DFT results

formula; space group; functional; E_form [eV atom⁻¹]
InRu4Ti3; R-3m, No. 166; DFT (r2SCAN); -0.66
Pa3AcO8; R-3m, No. 166; DFT (r2SCAN); -3.88
In2Au2CuMgY3; Amm2, No. 38; DFT (r2SCAN); -0.72
LaYGa4; I-4m2; DFT (r2SCAN); -0.77
V4CaO8; C2/m, No. 12; r2SCAN+U; -2.61
MgLiKBr4; P21/m, No. 11; r2SCAN+rVV10; -1.73
Co2Ni5Rh5; C2/m; DFT (r2SCAN); 0.02
BaTe2O6; Cmcm, No. 63; DFT (r2SCAN); -1.68